Computed values

* freestanding (011)-oriented ZrO₂ thin film 8 cation layers thick, cut from the ferroelectric orthorhombic Pca2_1 phase, c as the polar axis, unpassivated: r2SCAN+rVV10 (remark: this method missed its lab check; it may have no barrier to the lower form; only metastable) change from the bulk in the spacing between cation layers 7 and 8 (counted from the polarization's positive face) -18.2 %
* a free-standing (011) film of 8 cation layers cut from polar orthorhombic (Pca21) Hf0.5Zr0.5O2, polar axis c, Hf and Zr in alternate planes, 1×2 cell, with 3 × (OH⁻ added on the positive face and H⁺ added on the negative face) per 75 Å² cell: r2SCAN+rVV10 (remark: not checked against measurements; it may have no barrier to the lower form; only metastable) change from the bulk in the spacing between cation layers 7 and 8 (counted from the polarization's positive face) -6.5 %
* substrate-free HfO₂ film 8 cation layers thick, cut parallel to the (110) plane of the tetragonal P42/nmc crystal, bare slab, Miller indices for a 3.6 × 3.6 × 5.2 Å cell: r2SCAN+rVV10 (remark: this method missed its lab check; it may have no barrier to the lower form; only metastable) change from the bulk in the spacing between cation layers 7 and 8 (counted from the face with the higher vacuum level) 4.9 %